DFT results

[DFT-r2SCAN] 4H-SiC [P63mc], C on Si's site next to Mg on Si's site, 4H polytype, charge 0, C1 but nearly Cs symmetry (remark: the ground state's spin is unsure): shortest C–C bond length at the defect = 1.424 Å, total spin moment m_spin = 2 μ_B